DFT results

According to MS-PBEl, chalcopyrite InGaSb2 (110) (film thickness 6.7 Å) has an E_vac − E_CBM of 4.36 eV.